| crystal | case | method | result |
|---|---|---|---|
| protolytic cleavage of a ligand from RhCl(PF3)2 by CH3CH(CH3)OH yielding Rh(CH3CH(CH3)O)(PF3)2 and HCl in the gas phase | - | ωB97X-D3(BJ) | length of the new rhodium–oxygen bond in the first reaction product 1.96 angstrom; Rh–O Mayer bond order in the first product (new bond) 0.68; Hirshfeld atomic charge of rhodium in product 1 0.13 e; distance between the newly bonded H and Cl atoms in the second product 1.28 angstrom; MBO of the newly formed H–Cl bond in product 2 0.99 |
| an intermediate of the gas-phase silylation Rh(acac)(cod) + SiHCl3 → Rh(SiCl3)(cod) + Hacac | singlet, whose only reacting bonds are the old Rh-O and the new Rh-Si; Hacac: acetylacetone (enol), acac: acetylacetonate, cod: 1,5-cyclooctadiene | ωB97X-D3(BJ) | r(Rh–O) of the scissile bond 2.03 angstrom; Mayer bond order of the Rh–O bond broken in the reaction 0.76; r(H–Si) of the scissile bond 2.28 angstrom; Mayer bond order of the H–Si bond broken in the reaction 0.14; Rh–Si separation for the bond created by the reaction 2.29 angstrom; Mayer bond order (MBO) of the Rh–Si bond created during the reaction 0.97 |